Q: What does RPBE give for C1 Mo1 O1 Ta1 in P3m1?
A: The mean density of states in a window of roughly ±0.2 eV centred on EF is 0.518 states/eV per atom and the Fermi velocity averaged over the Fermi surface is 3.804 10⁵ m/s.

Q: What does DFT-PBEsol give for In3 La1 in Pm-3m (under uniaxial strain of +4.5% in the [110] direction, other dimensions fixed)?
A: The mean density of states in a window of roughly ±0.2 eV centred on EF is 0.525 states/eV per atom, the Fermi velocity averaged over the Fermi surface is 5.759 10⁵ m/s, the isotropically averaged Drude plasma energy is 5.569 eV, the orientation-averaged ρλ product is 12.96 10⁻¹⁶ Ω m² and the axial stress under uniaxial loading (tensile positive) is 3.857 GPa.

Task: estimate the AM05 result for CsCl-type YZn (under biaxial strain of -1% in the (001) plane).
Answer: mean density of states in a window of roughly ±0.2 eV centred on EF 1.127 states/eV per atom, Fermi velocity averaged over the Fermi surface 2.914 10⁵ m/s, strain-induced change in total energy 1.572 meV atom⁻¹ and mean in-plane stress (negative in compression) -0.935 GPa

Q: What does DFT (r2SCAN) give for Nb1 W1 in Pm-3m?
A: The mean density of states in a window of roughly ±0.2 eV centred on EF is 0.608 states/eV per atom, the Fermi velocity averaged over the Fermi surface is 7.904 10⁵ m/s, the isotropically averaged Drude plasma energy is 8.249 eV and the orientation-averaged ρλ product is 6.819 10⁻¹⁶ Ω m².

Q: What does DFT (r2SCAN) give for La2C in R-3m?
A: The mean density of states in a window of roughly ±0.2 eV centred on EF is 0.660 states/eV per atom, the Fermi velocity averaged over the Fermi surface is 4.059 10⁵ m/s, the isotropically averaged Drude plasma energy is 3.503 eV, the intraband plasma frequency ωp (E ∥ ab) is 3.905 eV, the ωp ∥ c is 2.511 eV and the orientation-averaged ρλ product is 19.51 10⁻¹⁶ Ω m².

Q: What does DFT-PBE give for L12 Ni3Si (6 GPa) (remark: doubtful)?
A: The mean density of states in a window of roughly ±0.2 eV centred on EF is 0.449 states/eV per atom.

Task: estimate the DFT (LDA) result for Ga in Cmce (strained +5.4% in shear between [010] and [001]).
Answer: mean density of states in a window of roughly ±0.2 eV centred on EF 0.214 states/eV per atom, Fermi velocity averaged over the Fermi surface 7.926 10⁵ m/s, strain-induced change in total energy 7.624 meV atom⁻¹ and σ_shear 2.444 GPa

Q: What does DFT (LDA) give for As1 Ti1 in P6_3/mmc (fixed TiS cell)?
A: The mean density of states in a window of roughly ±0.2 eV centred on EF is 1.004 states/eV per atom and the Fermi velocity averaged over the Fermi surface is 3.212 10⁵ m/s.